First-principles data

| Crystal | Space group | Theory | E<sub>form</sub> [eV per atom] |
|---|---|---|---|
| Cr<sub>2</sub>PtO<sub>4</sub> | Imma, No. 74 | PBE+U | -1.54 |